r2SCAN with spin–orbit coupling gives mobile holes (h⁺) in zinc tin oxide (Zn₂Sn₃O₈) in #12 a highest power factor over relaxation time (300 K) of 18 ×10¹⁰ W/(m K² s), a highest power factor over relaxation time (600 K) of 34 ×10¹⁰ W/(m K² s) and a highest power factor over relaxation time (900 K) of 39 ×10¹⁰ W/(m K² s).
r²SCAN gives hexagonal terbium indate in #185 (at 300 kelvin) a cubic forces at classical thermal displacements percent of harmonic of 17, a four phonon percent of heat carrying phonons scattering of 3 and a tunnelling percent of conductivity of 4.